{"compound": "Al6Ru5", "space_group": "Immm", "method": "r2SCAN", "theoretical density [g/cm3]": 7.07, "ΔE vs. competing phases [meV atom⁻¹]": 108, "cohesive energy of the solid [eV per atom]": 5.45, "D(E_F) [per eV per atom]": 0.62}
{"compound": "Hf12Si13", "space_group": "P2/m", "method": "r2SCAN", "theoretical density [g/cm3]": 9.76, "ΔE vs. competing phases [meV atom⁻¹]": 43, "cohesive energy of the solid [eV per atom]": 6.26, "D(E_F) [per eV per atom]": 0.25}
{"compound": "Al2O3", "space_group": "R-3m", "method": "r2SCAN", "theoretical density [g/cm3]": 3.12, "cohesive energy of the solid [eV per atom]": 6.17, "measured": "Al2O3 (hexagonal, R-3c): density = 3.99 g/cm³ (298 K); Al2O3 (rhombohedral, R-3c): cohesive energy = 6.38 eV per atom (atomization enthalpy at 298 K, thermochemical cycle)"}
{"compound": "NaNbO2", "space_group": "P-6m2", "method": "r2SCAN", "theoretical density [g/cm3]": 5.60, "cohesive energy of the solid [eV per atom]": 5.75}